Calculated properties

Q: What does LDA give for InGa5As2PSb3 (space group Cm, monoclinic) (remark: doubtful: it includes the strain energy of another functional's geometry)?
A: The mixing enthalpy with respect to Cm InGa5As3Sb3 and Cm InGa5P3Sb3 is 2.956 meV/atom.